DFT results

We ran HSE06 on Ba4BiO6 (R-3c) and found that its bulk modulus is 76 GPa.